## NiSeO4 (Cmcm)
r2SCAN+rVV10 results
compression modulus: 91 GPa

## W2Re2AlSi7 (Imm2, No. 44)
r²SCAN results
compression modulus: 234 GPa

## Mg3WN4 (Pnma)
r²SCAN results
rigidity modulus: 56 GPa
Young's modulus (Y): 145 GPa

## Sr4Ti4O11 (Amm2), (120) surface
r²SCAN results
surface energy: 1.20 J/m²

## BeCo2Al6O12 (R-3m, No. 166)
r2SCAN+U results
rigidity modulus: 115 GPa
Young's modulus (Y): 292 GPa

## Gd2RuO6 (P212121)
r²SCAN results
E_f: -2.53 eV atom⁻¹

## BaZr12C9O6 (Cmcm, No. 63)
r²SCAN results
net magnetization: 0.00 μB/atom

## NaTl5Ag4S10 (I-4, No. 82)
r2SCAN+rVV10 results
net magnetization: 0.00 μB/atom

## ZrRuIrGa (Pmmm), (010) surface
r²SCAN results
surface energy: 2.37 J/m²

## SiC (Pbam, No. 55)
r²SCAN results
compression modulus: 223 GPa
experimental value: SiC (β, F-43m): bulk modulus 220 GPa

## Ti6Co8Be15 (100) (Fm-3m, No. 225)
r²SCAN results
surface energy: 2.33 J/m²

## YRh3 (10-12) (P63/mmc, No. 194)
r²SCAN results
surface energy: 2.04 J/m²